Within r2SCAN molecular dynamics, the recoil ejection of N from the surface of bare GaN(10-10) slab (N bonded to 4 Ga atoms of the slab and 0.91 Å lower than the highest atom, initial velocity along the outward normal, 0.99 nm² supercell, T = 0 K) (remark: not checked against measurements) is found to have a residual outward E$_{k}$ of escaped N (est., E$_{recoil}$ = 9.16 eV) of 0.11 eV and a residual outward E$_{k}$ of escaped N (est., E$_{recoil}$ = 11.72 eV) of 3.08 eV.